Calculated properties

We ran r²SCAN+rVV10 on an O atom (bonded to C and Si, and to Ru of the surface; one of 2 alike) of intact adsorbed Si(OEt)4 on Ru(0001) with a quarter monolayer of atomic oxygen adsorbed at hcp hollows in a (2×2) arrangement (adsorbate coverage of 0.99 per nm²) and found that its d(O–C) is 1.45 Å, its d(O–Si) is 1.64 Å, its adsorbate–surface O–Ru bond length is 2.49 Å and its height above the topmost non-hydrogen atom of the adsorbate-free surface is 1.4 Å.
When an O atom (in C5MoO5; bonded to C; one of 5 alike) of reacted Mo(CO)6 (split into C5MoO5 (on Ni and Si) and CO (on Ni)) on clean NiSi(010) (Pnma setting, b the shortest axis) (adsorbate coverage of 0.89 per nm²) is calculated with r²SCAN+rVV10 (remark: the thin slab distorts; the surface is metastable, as it has a lower form; other products may be lower), the d(O–C) is 1.14 Å and the height above the topmost non-hydrogen atom of the adsorbate-free surface is 5.6 Å.
When Ga_Si-O_i in 4H-SiC (4H polytype, charge state +1, point group Cs) is calculated with PBEsol at r²SCAN's lattice, the d(O–C) at the defect is 1.312 Å.
We ran r²SCAN+rVV10 on an O atom (in CO; bonded to C) of reacted tricarbonyl(2,3-dimethylbutadiene)ruthenium (split into C8H10O2Ru (on Al and Ru) and CO (on Ru)) on clean RuAl(110) slab (adsorbate coverage of 1.00 per nm²) (remark: other products may be lower) and found that its d(O–C) is 1.19 Å and its height above the topmost non-hydrogen atom of the adsorbate-free surface is 2.6 Å.
When an O atom (in C3H5O2; bonded to C) of reacted EtCOOH (split into C3H5O2 (on Si) and H (on O)) on SiO2 (amorphous, dried, strained and exposed Si, free OH: 1.4/nm²) (adsorbate coverage of 0.69 per nm²) is calculated with r²SCAN+rVV10 (remark: one small patch, and a learned potential made the glass; the surface is metastable, as it has a lower form; other products may be lower), the d(O–C) is 1.21 Å and the height above the topmost non-hydrogen atom of the adsorbate-free surface is 0.3 Å.
We ran r²SCAN+rVV10 on an O atom (bonded to C and Si; accepting an H bond from O; one of 3 alike) of intact adsorbed Si(OEt)4 on amorphous InGaZnO4 surface with OH at an areal density of 6.9 nm⁻² (adsorbate coverage of 0.86 per nm²) (remark: one small patch, and a learned potential made the glass; the surface is metastable, as it has a lower form; partly dissociated, with a bond stretched by over 18%; a bond of the surface opens) and found that its d(O–C) is 1.42 Å, its d(O–Si) is 1.74 Å, its H···A hydrogen-bond length (accepted from O) is 1.68 Å and its height above the topmost non-hydrogen atom of the adsorbate-free surface is 1.5 Å.
We ran r²SCAN+rVV10 on an O atom (in C8H11O2Si; bonded to C and Si, and to Hf of the surface; one of 2 alike) of the adsorbed product of the step O-H* + SiPh(OMe)3 → O-SiPh(OMe)2* + MeOH on HfO2(-111) (monoclinic, hydroxylated, 2.3 terminal OH nm⁻² + 2.3 bridging OH nm⁻²) (adsorbate coverage of 0.76 per nm²) (remark: the product may have lower forms) and found that its d(O–C) is 1.44 Å, its d(O–Si) is 1.77 Å, its adsorbate–surface O–Hf bond length is 2.21 Å and its height above the topmost non-hydrogen atom of the adsorbate-free surface is 0.3 Å.
We ran r²SCAN+rVV10 on an O atom (in CH3O; bonded to C, and to 3 Mo of the surface) of the adsorbed product of the step MeOH → OMe* + H* (MeOH dissociates at a bond to H) on Mo(110)-(2×1) with 0.5 ML of O in threefold hollow sites (adsorbate coverage of 0.89 per nm²) (remark: the product may have lower forms) and found that its d(O–C) is 1.44 Å, its minimum O–Mo bond distance to the substrate is 2.08 Å, its O-Mo bond length to surface (max) is 2.22 Å and its height above the topmost non-hydrogen atom of the adsorbate-free surface is 0.3 Å.